DFT results

compound; space group; system; theory; result
Ca3IrZn2; Pnma, #62; Ir-193 Mossbauer data; r²SCAN; "quadrupole splitting (QS) at the Ir site 2.01 mm/s; EFG V_zz (Ir) 12.5 ×10²¹ V/m²; Ir-site field-gradient asymmetry parameter 0.50"
Au(AsF6)F; Imma, #74; Au-197 Mossbauer data; r²SCAN; "quadrupole splitting (QS) at the Au site 2.52 mm/s; EFG V_zz (Au) 22.8 ×10²¹ V/m²; Au-site field-gradient asymmetry parameter 0.52"
AuSn4As2; P-1; 197Au Mössbauer spectrum; r2SCAN+rVV10; "quadrupole splitting (QS) at the Au site 0.66 mm/s; EFG V_zz (Au) 5.62 ×10²¹ V/m²; Au-site field-gradient asymmetry parameter 0.83"
Pd8AuAl2; Immm, #71; Au-197 Mossbauer data; r²SCAN; "quadrupole splitting (QS) at the Au site 0.35 mm/s; EFG V_zz (Au) 2.94 ×10²¹ V/m²; Au-site field-gradient asymmetry parameter 0.88"
LiAuI3; P-1, #2; Au-197 Mossbauer data; r2SCAN+rVV10; "quadrupole splitting (QS) at the Au site -3.43 mm/s; EFG V_zz (Au) -32.3 ×10²¹ V/m²; Au-site field-gradient asymmetry parameter 0.07"
V12IrPt3; Pmmm; 193Ir Mössbauer spectrum; r²SCAN; "quadrupole splitting (QS) at the Ir site 0.04 mm/s; EFG V_zz (Ir) 0.25 ×10²¹ V/m²; Ir-site field-gradient asymmetry parameter 0.41"
IrPtZn6; Pmm2, #25; Ir-193 Mossbauer data; r²SCAN; "quadrupole splitting (QS) at the Ir site 0.80 mm/s; EFG V_zz (Ir) 4.53 ×10²¹ V/m²; Ir-site field-gradient asymmetry parameter 0.96"
V3Cr2Au; P4/mmm, #123; Au-197 Mossbauer data; r²SCAN; "quadrupole splitting (QS) at the Au site -1.72 mm/s; EFG V_zz (Au) -16.2 ×10²¹ V/m²; Au-site field-gradient asymmetry parameter 0.00"